Simulation summary

Crystal	Symmetry	System	Theory	Remark	top zone-centre optical mode [cm^-1]
Ca2BiSb2	Immm	-	DFT-PBEsol	without LO-TO splitting	184
Sn2ScSbS5	R3m	-	rVV10	without LO-TO splitting	307
VIrCo	P6_3/mmc	+1.5% equibiaxial strain in (0001), other strain components zero	DFT-HSE06	without LO-TO splitting	265
Ge3Si	R3m	-	DFT-PBEsol	without LO-TO splitting	391